Calculated properties

We ran DFT (r2SCAN) on an O atom (bonded to 2 In and 2 Zn; 3.54 Å from the defect) at an O vacancy holding one H (charge -1; as H on metal; the missing O was bonded to 2 In, 1 Ga and 1 Zn; nearest metals In at 1.8 Å, In at 1.9 Å, In at 2.7 Å, In at 3.3 Å and Ga at 3.6 Å) in amorphous multicomponent oxide with In, Ga and Zn cations in a mole ratio of 5:1:3 (remark: not checked against measurements; a learned potential made the glass; it may ionize in a larger cell; metals trap two of the electrons, and in HSE06 such forms are almost never as stable as charge +1; without the cell's charged background, about 0.2 eV higher per unit of positive charge; with the core hole its sign may differ) and found that its initial-state chemical shift of the O 1s binding energy from its mean in the defect-free film is 0.39 eV and its initial-state oxygen 1s core-electron binding energy minus that of the same atom without the defect is 0.06 eV.